DFT results

Q: What does hybrid DFT (HSE06) give for a neutral P vacancy in CeNi2P2 (space group I4/mmm) (25-atom cell) (remark: doubtful: the average over energy may be far from the value at the Fermi level itself, and can even change the other way)?
A: The density of states N(E) averaged over approximately EF ± 0.4 eV is 0.426 states/eV per atom.

Task: estimate the DFT (r2SCAN) result for Bi substituting for Cu in Ca2CuO3 (space group Immm) (11.1% Bi).
Answer: density of states N(E) averaged over approximately EF ± 0.4 eV 0.153 states/eV per atom

Q: What does vdW-DF2 give for Ag substituting for In in InCo2Y (space group Pmma) (1 out of 8)?
A: The density of states N(E) averaged over approximately EF ± 0.4 eV is 1.199 states/eV per atom, the spin polarization around the Fermi energy is -46.92 % and the maximum site-projected spin moment is 1.422 Bohr magnetons.

Task: estimate the DFT (r2SCAN) result for Sc substituting for W in WP2 (space group Cmc21) (1 in 12).
Answer: density of states N(E) averaged over approximately EF ± 0.4 eV 0.210 states/eV per atom

Task: estimate the DFT (PBEsol) result for MnCo2Pb (space group Fm-3m).
Answer: density of states N(E) averaged over approximately EF ± 0.4 eV 0.524 states/eV per atom, spin polarization around the Fermi energy 28.10 % and maximum site-projected spin moment 3.230 Bohr magnetons

Q: What does DFT (PBEsol) give for Mn substituting for Fe (site 2 of 2) in angelellite (Fe4As2O11) (1 out of 8) (remark: not the ground state)?
A: The density of states N(E) averaged over approximately EF ± 0.4 eV is 0.459 states/eV per atom, the spin polarization around the Fermi energy is -64.30 %, the cell spin magnetic moment is 33 Bohr magnetons and the maximum site-projected spin moment is 3.745 Bohr magnetons.

Task: estimate the DFT (PBEsol) result for O substituting for C in dititanium carbide (space group I4_1/amd) (1 out of 8).
Answer: density of states N(E) averaged over approximately EF ± 0.4 eV 0.613 states/eV per atom

Task: estimate the MS-B86bl result for Ni substituting for Cr in CrMoWC3 (space group P-6) (1 out of 6).
Answer: density of states N(E) averaged over approximately EF ± 0.4 eV 0.351 states/eV per atom

Task: estimate the hybrid DFT (HSE06) result for a neutral Mo vacancy in Mo2W3GeSi9 (space group Fmm2) (periodic cell with 45 atoms).
Answer: density of states N(E) averaged over approximately EF ± 0.4 eV 0.086 states/eV per atom

Task: estimate the DFT (r2SCAN) result for Ge substituting for C (site 3 of 7) in Hf4Nb2TiC7 (space group Imm2) (1 in 14).
Answer: density of states N(E) averaged over approximately EF ± 0.4 eV 0.251 states/eV per atom

Task: estimate the DFT (r2SCAN) result for Cu substituting for Au in AuTa4SiC2 (space group P-6m2) (1 out of 4).
Answer: density of states N(E) averaged over approximately EF ± 0.4 eV 0.409 states/eV per atom

Q: What does r²SCAN+D3(BJ)-ATM give for a neutral Ta vacancy (site 3 of 3) in Hf2Ta3Mo3C8 (space group P1) (32-atom cell) (remark: doubtful: the cells may differ in a second way, such as a distortion that only some of them made, so their differences needn't come from the stated change)?
A: The density of states N(E) averaged over approximately EF ± 0.4 eV is 0.248 states/eV per atom.